Simulation summary

Calculations on tetragonal PtSrSi3 in I4mm, No. 107 (external pressure of 5 GPa) with r2SCAN+rVV10 yield a volume per atom of 17.6 Å^3/atom.

Calculations on tetragonal TaBaNO2 in P4mm, No. 99 with SevenNet-l3i5 (machine-learned potential) yield a formation energy per atom of -2.33 eV per atom.

Calculations on tetragonal GaIr2Zr in I4/mmm, No. 139 with HSE12s yield a volume per atom of 15.6 Å^3/atom.

With r2SCAN, we obtain for monoclinic In3AlP3Sb in Pm, No. 6 (+1.2% uniaxial strain parallel to [100]) (remark: without LO-TO splitting) a highest optical phonon frequency at Γ of 415 cm⁻¹.

With PET-MAD-S 1.6 (machine-learned potential), we obtain for monoclinic Al2Au2Se3Te in C2, No. 5 a formation energy per atom of -0.53 eV per atom.

Calculations on WTiSiC3 in P3m1 with r2SCAN yield an electronic density of states near the Fermi level (within about 0.2 eV) of 0.353 states/eV per atom.

Calculations on Sc2InAl in P4/mmm with r2SCAN yield an electronic density of states near the Fermi level (within about 0.4 eV) of 0.766 states/eV per atom and a Γ-point frequency of the computational cell's topmost phonon branch of 293.6 cm⁻¹.

With HSE06, we obtain for tetragonal Ru2CaGeP in I4mm, No. 107 an elastic stiffness constant C33 of 158.4 GPa, an elastic stiffness constant C44 of 64.27 GPa, a VRH Poisson's ratio of 0.228, a longitudinal wave speed c_L in a polycrystal of 5.805 km s⁻¹, a transverse sound velocity v_t of the polycrystalline aggregate of 3.447 km s⁻¹ and a θ_D from the mean sound velocity of 443.8 K.